First-principles data

Within B2GP-PLYP-D3(BJ)//ωB97X-D3(BJ), the gas-phase ion-pair formation e⁻ + GaMe2(OEt) → GaMe(OEt)⁺ + CH3⁻ + e⁻ (remark: not checked against measurements) is found to have a thermochemical onset at 0 K of 9.56 eV. the electron-induced ion-pair dissociation of gaseous AlCl3(PH3) into PH3⁺ and AlCl3⁻ was studied in r²SCAN-D4//ωB97X-D3(BJ) (remark: not checked against measurements), where its thermochemical onset at 0 K equals 9.02 eV. Within ωB97X-D3(BJ), gaseous AlMe2(NiPr2)⁻ (doublet, anion of: (diisopropylamido)dimethylaluminium) (remark: the ion is at best metastable) is found to have an Al Hirshfeld charge of 0.10 e, a net charge on each methyl ligand from Hirshfeld population analysis of -0.34 e, a Hirshfeld charge on the diisopropylamido ligand of -0.43 e, a Hirshfeld spin density on Al of 0.69, a Hirshfeld N$_α$ − N$_β$ for each methyl ligand of 0.09 and a Hirshfeld spin population on the diisopropylamido ligand of 0.13. A Ga atom (bonded to 4 O; 3.40 Å from the defect) at interstitial H (charge +1; as a hydroxyl; nearest metals Ga at 2.4 Å, Ga at 2.5 Å, In at 2.5 Å, Ga at 2.8 Å and Ga at 2.9 Å) in amorphous ternary oxide containing indium and gallium in a mole ratio of 1 to 5 was studied in r²SCAN (remark: such values missed their lab check; a learned potential made the glass), where its ⁷¹Ga quadrupole coupling constant (C_Q) equals 21.6 MHz and its quadrupolar asymmetry parameter η$_Q$ equals 0.14. Within r²SCAN, tetragonal MoSi$_2$ (I4/mmm) (C11b structure, under a constant hydrostatic pressure of 4 GPa, in tension along [001], other stresses relaxed, stress and strain counted from the hydrostatic state) is found to have a Mo-Si bond length (most elongated bond of this type) under a tensile strain of 0% of 2.606 Å, a Mo-Si bond length (most elongated bond of this type) under a tensile strain of 1% of 2.633 Å, a Mo-Si bond length (most elongated bond of this type) under a tensile strain of 2.5% of 2.675 Å, a Mo-Si bond length (most elongated bond of this type) under a tensile strain of 5% of 2.746 Å, a Mo-Si bond length (most elongated bond of this type) under a tensile strain of 7.5% of 2.822 Å and a Mo-Si bond length (most elongated bond of this type) under a tensile strain of 10% of 2.899 Å. Within r²SCAN, InAs (F-43m) with Te on 6.25% of the As sites (1.1×10²¹ cm⁻³) (periodic array of neutral dopants, at the undoped r2SCAN+rVV10 lattice) (remark: not checked against measurements; rough, as the carriers share unlike valleys) is found to have an average relative change in lattice parameter for an unconstrained cell of 0.853 %, a dopant lattice expansion coefficient β = (Δa/a)/N of 7.67 Å^3 and a computed change in E$_g$ due only to the lattice strain from the dopants of -0.141 eV. Within a collision-limit estimate on ωB97M(2)//PBE0-D3(BJ), the gas-phase reaction PH2(SiMe3) → PH2 + SiMe3 (remark: not checked against measurements) is found to have a log10 of the upper-bound first-order rate constant (s⁻¹) in the high-pressure limit at 200 °C of -17.1, a log10 of the upper-bound first-order rate constant (s⁻¹) in the high-pressure limit at 300 °C of -11.0 and a log10 of the upper-bound first-order rate constant (s⁻¹) in the high-pressure limit at 400 °C of -6.7. Within DD-r²SCAN, interstitial C next to interstitial C in C (Fd-3m) (in its lowest form at each charge) is found to have a trace of the relaxation volume tensor for q = -1, E$_F$ at the VBM of 20.9 Å^3, a relaxation volume (charge state -1, electron reservoir at the CBM) of 20.0 Å^3, a min. slope of formation energy vs. (001) biaxial tensile strain across orientational variants of the defect, q = -1, E$_F$ = VBM of -1342 meV/%, a biaxial strain coefficient of the defect formation energy ((001) plane, tensile positive), highest value over all orientations, charge state -1, Fermi energy at the valence-band edge of -771 meV/%, a strain derivative of the defect formation energy for uniaxial stress along [110] (tensile strain positive), charge state -1, E$_F$ at the VBM, minimum over defect orientations of -799 meV/% and an upper limit over orientations of the formation energy vs. tensile strain slope, uniaxial stress along [110], charge -1, Fermi energy at the valence band edge of -254 meV/%. The reaction [C2H3O2]* + Hf(NEtMe)4 → NEtMe* + [C2H3O2]Hf(NEtMe)3 (Hf(NEtMe)4 = tetrakis(ethylmethylamido)hafnium) at a full inhibitor layer of acetic acid (bound by AcOH + NH2* → C2H3O2* + NH3; 4.3 per nm²), less one molecule per cell, on amorphous Si$_3$N$_4$ with surface densities of 4.3 NH$_2$ and 4.3 NH per nm² (1.16 nm² cell, gas at 10 Pa) was studied in transition-state theory on HSE06-D3(BJ)//r²SCAN+rVV10 (remark: not checked against measurements; crowded by its periodic images; from a constrained structure, not a true saddle; its edge-sharing tetrahedra may be unusually reactive; one patch of a glass that a learned potential made; the slab has a lower form; with estimated vibrations), where its log10 of the net rate per site in s⁻¹ at 150 °C, ignoring competing reactions equals -19.3, its log10 of the net rate per site in s⁻¹ at 250 °C, ignoring competing reactions equals -16.7 and its log10 of the net rate per site in s⁻¹ at 350 °C, ignoring competing reactions equals -14.8. A surface O atom (bonded to H and 2 Al, and to Hf of the adsorbate; donating 2 H bonds to O; level with the adsorbate-free surface's top heavy atom; O-Al 1.85 to 2.06 Å, O-adsorbate Hf 2.30 Å) beside the adsorbed product of the step O-HfCl3* + H2O → O-HfCl2(OH)* + HCl (earlier: HfCl4 binds at O-H and loses Cl as HCl) on hydroxylated α-Al$_2$O$_3$(0001) surface with 15.3 bridging OH groups per nm² (coverage 0.73 per nm²) was studied in r²SCAN on r²SCAN+rVV10 geometries (remark: the product may have lower forms), where its initial-state Bader charge of O (no core hole) equals -1.50 e and its Bader charge on O in the core-hole state, including the charge of the hole equals -0.93 e. Within HSE06 on r²SCAN+rVV10 geometries, a polar o-phase (Pca21) HfO$_2$ (010) film with 4 layers of metal ions and vacuum on both sides (polar axis c, with 2 × (O replaced by 2 F) on each face per 26 Å² cell) (remark: not checked against measurements) is found to have a parent-crystal ΔE vs. bulk monoclinic (P21/c) of 72.4 meV per cation. Within harmonic transition-state theory on RPBE//rev-vdW-DF2, the reaction cyclo[CCCH2CH2CCHCHCH2]* + O* → cyclo[CCCH2CHCCHCHCH2]* + OH* on Rh(211) is found to have a log10 of the forward rate constant in s⁻¹ at 200 °C, per site at unit coverages of 0.1, a log10 of the forward rate constant in s⁻¹ at 300 °C, per site at unit coverages of 2.4, a log10 of the forward rate constant in s⁻¹ at 400 °C, per site at unit coverages of 4.0 and a log10 of the site-normalized backward rate constant in s⁻¹ at unit coverages, 300 °C of 0.7. Within B2GP-PLYP-D3(BJ)//ωB97X-D3(BJ), the gas-phase dissociative electron attachment e⁻ + MoF5(NHMe) → MoF4(NHMe) + F⁻ (remark: not checked against measurements) is found to have a thermochemical onset at 0 K of 0.03 eV. An Au–H defect pair ($\mathrm{Au_{Si}}$–$\mathrm{H_{i}}$) in diamond cubic Si (charge 0, spin 1, about Cs symmetry, nucleus: Au with 1 H at 1.71 Å and 4 Si at 2.36 to 2.55 Å, part of the defect and with the most spin) was studied in r²SCAN on HSE06 geometries (remark: the ground state is unsure), where its Voronoi spin population of the atom equals 0.290 electrons. Within rev-vdW-DF2//r²SCAN+rVV10, the reaction BuSH → SBu* + H* (by S-H scission; BuSH = butanethiol) on amorphous TiO$_2$ film surface with an areal OH density of 4.1/nm² (1.46 nm² cell) (remark: not checked against measurements; one patch of a glass that a learned potential made; the product is barely a minimum) is found to have an energy change of reaction from isolated reactants to adsorbed products of -0.65 eV. Within GGA-PBEsol, the band of the Si-O stretch of OH bonded to Si (mixed with the motion of the slab's own bonds; one mode per cell) at the reacting site after the step O-HfCl3* + N2H4 → O-HfCl2(NHNH2)* + HCl (earlier: HfCl4 binds at O-H and loses Cl as HCl) on OH-terminated α-cristobalite SiO$_2$(101) with 4.9 single Si-OH groups per nm² (1.6 nm² cell) (remark: not checked against measurements; the product may have lower forms; rough, from few k-points) is found to have an infrared intensity per cell, sum of the two in-plane polarizations of 140 km/mol. N$_2$ adsorbed on NH-precovered Ru(0001) with 9.8 NH per nm² (1.02 nm² cell) was studied in r²SCAN+rVV10//rev-vdW-DF2 (remark: the same calculation in rev-vdW-DF2 missed its lab check on clean surfaces; the layer rearranges into a higher form than its reference, and a lower one may exist), where its chemisorption or physisorption energy (negative if bound) equals -0.58 eV and its ΔE$_{ads}$ relative to the clean surface (positive = weaker adsorption) equals 0.26 eV. the reaction Pt(CH3)2* + O* → Pt(CH2)(CH3)* + OH* on Pt(111) was studied in optB88-vdW//rev-vdW-DF2 (remark: the same calculation in rev-vdW-DF2 missed its lab check), where its activation barrier from reactants adsorbed at infinite separation equals 1.22 eV. Within PBEsol (partly with r²SCAN force constants) + T-matrix and Boltzmann transport, a Sb atom occupying an Al lattice site ($\mathrm{Sb_{Al}}$) in wurtzite AlN (charge +2, no free-carrier scattering, 1e20 defects/cm³, averaged over directions) (remark: the same calculation in r2SCAN missed its lab check on dopants that give free carriers) is found to have a κ$_L$ (300 K, defect mass perturbation only) of 128 W m-1 K-1. the cleavage of the Si–O bond by aqueous OH⁻ in the Si(OH)$_2$F-OSi(OH)$_3$ cluster model of SiO$_2$ (no further explicit waters, etchant at 1 mol/L, associative path) was studied in B3LYP-D4/C-PCM (remark: this method missed its lab check; with so few waters the separated reactants lie too high, so the etchant seems too reactive), where its free energy difference at 25 °C between the two points that fix the ωB97M-V barrier (upper minus lower) equals 30.5 kJ/mol. CH$_3$CH(CH$_3$)NCH$_2$_ads on nickel (111) was studied in detailed balance with unit sticking on r²SCAN+rVV10//rev-vdW-DF2 (remark: the same calculation in rev-vdW-DF2 missed its lab check on binding energies), where its log10(k$_d$/s⁻¹) for desorption at 200 °C equals 0.7, its log10(k$_d$/s⁻¹) for desorption at 300 °C equals 3.7 and its log10(k$_d$/s⁻¹) for desorption at 400 °C equals 5.8. a polar o-phase (Pca21) Hf$_{0.5}$Zr$_{0.5}$O$_2$ (110) film with 8 layers of metal ions and vacuum on both sides (polar axis c, Hf and Zr in alternate planes, with 2 × (O replaced by 2 F) on each face per 37 Å² cell) was studied in r²SCAN+rVV10 (remark: not checked against measurements), where its film-center polar displacement along the bulk polar direction divided by the bulk polar displacement equals 88 %, its magnitude of the in-plane cation–anion polar displacement at the film center equals 0.254 Å and its magnitude of the relative cation–anion displacement along the surface normal in the middle of the slab equals 0.000 Å. Within rev-vdW-DF2, Al(N(CH$_3$)$_2$)2(acac)* → Al(N(CH$_3$)$_2$)2* + acac* on the Al/Sc-terminated Al$_3$Sc(111) surface (acac: acetylacetonate) (remark: this method missed its lab check; DFT didn't follow the whole path) is found to have an activation barrier relative to the adsorbed reactant of 0.81 eV and a transition-state energy relative to the gas-phase reactant of -1.22 eV. Within r²SCAN with a full core hole, an O atom (neighbours Ga at 1.83 Å (which has 4 O), Zn at 1.88 Å (4 O), In at 2.02 Å (5 O)) in amorphous 4:2:3 indium-gallium-zinc oxide (defect-free, quenched sample 2, 1 eV broadening, energy scale calibrated to ZnO's measured peak) (remark: not checked against measurements; a learned potential made the glass) is found to have a σ$_{peak}$ (O K-edge absorption, 1st of 2 peaks) of 1.14 Mb and an oxygen K-edge photoabsorption cross section at peak 2 of 2 of 0.47 Mb. Within HISS, interstitial Ir ($\mathrm{Ir_{i}}$) in 4H-SiC (net spin 1 μB at charge +2 and 0 μB at charge +1, in a metastable form at charge +2) (remark: one charge is never the lowest (negative U); such values missed their lab check) is found to have a structural relaxation energy of the q = +2 state from the atomic positions of the q = +1 state of 0.46 eV, a S$_{HR}$ in charge state +2, from the geometry of charge state +1 of 12, an effective vibrational quantum ħΩ at charge +2 along the generalized coordinate Q between charge states +2 and +1 of 32 meV, a structural relaxation energy of the q = +1 state from the atomic positions of the q = +2 state of 0.52 eV, a S$_{HR}$ in charge state +1, from the geometry of charge state +2 of 12 and an effective vibrational quantum ħΩ at charge +1 along the generalized coordinate Q between charge states +2 and +1 of 38 meV. an interstitial H atom near the interface of a GeO$_2$ layer on Ge(001) (2.4 Å into the amorphous GeO2 from interface 1, bonded to 1 O at charge +1, bonded to 1 O at charge -1) was studied in TASK (remark: one site in one model; one charge is only metastable; the H stays a proton, with its electrons on the stack's own atoms; the same calculation in HSE06 missed its lab check), where its energy of the 0/-1 charge transition level above the valence-band maximum of germanium equals -0.08 eV. Within r²SCAN+rVV10, 3R-stacked bilayer WSe$_2$ (AbA BcB) (under a vertical pressure of 1 GPa, sites lettered from the bottom, anions in capitals) (remark: not checked against measurements) is found to have an interlayer distance between facing atomic planes of 3.153 Å, an electrostatic potential of the top vacuum region relative to the bottom one of -61.7 mV, an in-plane rigid-layer mode frequency of 16.4 1/cm, an interlayer breathing mode frequency in the rigid-layer approximation of 29.5 1/cm, an energy spacing between the highest and second-highest valence bands at K of 71 meV and a V$_{top}$ − V$_{bottom}$ (mean electrostatic potential at each layer's atoms) of -59.8 mV. An O atom (bonded to 1 In, 2 Ga and 1 Zn; 3.33 Å from the defect) at an O vacancy holding one H (charge -1; as H on metal; the missing O was bonded to 3 In and 1 Ga; nearest metals In at 1.6 Å, In at 1.8 Å, In at 2.2 Å, Zn at 3.5 Å and Ga at 3.6 Å) in InGaZnO$_4$ in the amorphous state was studied in HSE06 on r²SCAN geometries (remark: such values missed their lab check; a learned potential made the glass; metals trap two of the electrons, and in HSE06 such forms are almost never as stable as charge +1), where its ¹⁷O QCC (C_Q) equals 3.58 MHz. An O atom (neighbours Ga at 1.78 Å (which has 4 O), Zn at 2.00 Å (5 O), In at 2.08 Å (6 O); 3.02 Å from the defect) at interstitial H (charge -1; as H on metal; nearest metals Ga at 1.6 Å, Ga at 2.4 Å, Zn at 2.5 Å, Zn at 3.0 Å and In at 3.5 Å) in amorphous In-Ga-Zn oxide (In:Ga:Zn = 2:2:1) was studied in r²SCAN (remark: not checked against measurements; a learned potential made the glass; usually not the lowest form at this charge; includes a lasting rearrangement of the glass; without the cell's charged background, about 0.2 eV higher per unit of positive charge; with the core hole its sign may differ), where its initial-state oxygen 1s core-electron binding energy minus its mean value in the film without defects equals -0.66 eV and its O 1s binding energy shift without final-state effects, relative to the same atom in the absence of the defect equals -0.75 eV. Within CCSD(T)//ωB97X-D3(BJ), the electron-induced heterolytic dissociation MoF$_4$(NH$_2$) → MoF$_4$⁻ + NH$_2$⁺ in the gas phase (remark: not checked against measurements; some of this molecule's thresholds have a large triples correction) is found to have a thermochemical onset at 0 K of 11.66 eV. An In atom (bonded to 5 O at 2.02 to 2.25 Å; 2.6 Å from the defect's centre; 1.0 Å into the amorphous InGaZnO4 from the interface) at an O vacancy with added H (charge +2; spin moment 1 μB; 1.4 Å into the amorphous InGaZnO4 from the interface) in a stack of non-crystalline SiO$_2$ layer over a non-crystalline InGaZnO$_4$ underlayer was studied in r²SCAN ΔSCF on HSE06 geometries (remark: atoms' shifts narrowly missed their lab check; one small model of the interface; the mean of any spin-split line; includes a wider rearrangement of the stack; atoms move off their sites; the passivant doesn't stay bonded at the defect), where its In 3d binding energy shift with respect to the same atom without the defect equals 0.22 eV. Within RPBE on r²SCAN+rVV10 geometries, a shorted capacitor of polar (Pca21) Hf0.5Zr0.5O2 (111) between Ru(0001) electrodes (6 cation planes thick, ordered alloy, hcp Ru strained to fit the film, abrupt single-domain model, polarization counted from cubic fluorite, polarized from bottom to top, with one O vacancy just under cation plane 2 from the bottom (by its place in the cubic fluorite), on a site that is fourfold in the bulk, one per 45 Å², neutral cell) (remark: not checked against measurements) is found to have an E$_f$(vacancy) (vs. O$_2$ at 0 K, uncorrected) of 5.09 eV.